Calculated properties

We ran r²SCAN on NbPtB in Cmcm, #63 and found that its plasma energy ħω_p is 4.61 eV, its r.m.s. Fermi speed is 5.26 ×10⁵ m/s, its ρ0λ product is 13.3 ×10⁻¹⁶ Ω m², its minimum plasma energy ħω_p is 2.99 eV, its maximum plasma frequency is 5.24 eV and its product of resistivity and electron mean free path along the most favourable axis is 10.3 ×10⁻¹⁶ Ω m².
We ran r2SCAN+rVV10 on Ag2HgGeTe4 in I-42m, #121 and found that its mean Bader charge on silver atoms is 0.12 e, its mean Bader charge on mercury atoms is 0.19 e, its mean Bader charge on germanium atoms is 0.47 e and its mean Bader charge on tellurium atoms is -0.22 e.
We ran r2SCAN shifted to the HSE06 gap on Sr4Zn3F14 in P-62m, #189 and found that its refractive index extrapolated to infinite wavelength is 1.49, its optical permittivity ε_opt is 2.23, its refractive index at 589 nm is 1.50, its birefringence Δn at long wavelengths is 0.001, its Δn at 589 nm is 0.001 and its Abbe number (νd) is 100.
We ran r²SCAN on YCuMgSe3 in P21/m, #11 and found that its n-type DOS effective mass is 0.53 m₀, its effective conduction band density of states (300 K) is 9.6e+18 per cm³, its energy offset of the second conduction band from the first is 0.41 eV, its hole effective mass mp* is 0.92 m₀, its mdh* is 2.4 m₀ and its NV (300 K) is 9.6e+19 per cm³.
When Sn3Bi in P4/mmm, #123 is calculated with r2SCAN+rVV10, the interband ε2 at 0.5 eV is 129, the interband ε2 at 0.75 eV is 100, the interband ε2 at 1 eV is 62, the interband ε2 at 1.25 eV is 33, the interband ε2 at 1.5 eV is 19 and the interband ε2 at 2 eV is 8.4.
When Pd5Cu5B2 in F-43m, #216 is calculated with r²SCAN, the ΔHf is -0.2 eV/atom.
When FeAuTe4 in C2/m is calculated with r2SCAN+rVV10, the calculated bandgap is 0.0 eV.
We ran r²SCAN on Ag2SiSe3 in P21/c, #14 and found that its bulk/shear modulus ratio is 2.61, its compressional wave velocity is 3.16 km/s, its shear sound velocity is 1.59 km/s, its average elastic wave velocity vm is 1.78 km/s, its TD is 183 K and its minimum phonon thermal conductivity is 0.42 W/(m·K).